Compound, Symmetry, Functional, Remark, Formation energy from the elements [eV/atom]
Sb4S4I3Cl, Cm, r2SCAN+rVV10+SOC, doubtful: it includes the strain energy of another functional's geometry, -0.5
chalcopyrite AlAgTe2, -, DFT-r2SCAN, -, -0.4
Ga5P4Sb, Cm, PET-OMAD-S (machine-learned potential), -, -0.3
Co2Zn3Y, Cmmm, PET-OMat-S (machine-learned potential), -, -0.2
Sn3Ge6Si, R3m, vdW-DF2, -, 0.1
LuFrS2, P6_3/mmc, r2SCAN+D3(BJ), -, -2.1
AlAgY, P-62m, rev-vdW-DF2, -, -0.5
CrMoWC3, P-6, DFT-PBEsol, -, -0.1